Computed values

| Crystal | Space group | System | Method | Remark | Minimum Xe ion energy to give the threshold recoil (for any lasting damage) [eV] | Minimum electron energy to give the threshold recoil (for any lasting damage) [keV] |
|---|---|---|---|---|---|---|
| WSe2 | - | recoiling W atom, 2H polytype, bonded to 6 Se, 150-atom cell at 0 K, at r2SCAN+rVV10's lattice, kicked along [-1 0.5 0.5 0.29], 24° from pointing at a bonded neighbour, on a line that passes 1.0 Å from the Se atom 2.3 Å ahead | r2SCAN molecular dynamics | not checked against measurements; from the kinematics of one head-on collision with a free atom | 35.2 | 1270 |
| GaInO4Zn | - | knocked-on oxygen atom, layered Ga/Zn-ordered structure (b < a < c), PKA bonded to 2 Ga and 2 Zn, 182-atom supercell at 0 K, recoil along [1 -0.3 -0.75], 42° from aiming at a bonded neighbour, passing 0.3 Å from the O atom 2.6 Å ahead | r2SCAN molecular dynamics | this method missed its lab check in oxides; may be off, as a trajectory didn't conserve energy well; may depend on the k-points and the cell's size; from the kinematics of one head-on collision with a free atom | 61.2 | 151 |
| SiC | P63mc | recoiling Si atom, 4H polytype, on one of the polytype's inequivalent sites, bonded to 4 C, 192-atom cell at 0 K, kicked about 3° off [11-20], 37° from pointing at a bonded neighbour, on a line that passes 0.2 Å from the Si atom 3.1 Å ahead | r2SCAN molecular dynamics | not checked against measurements; from the kinematics of one head-on collision with a free atom | 92.7 | 471 |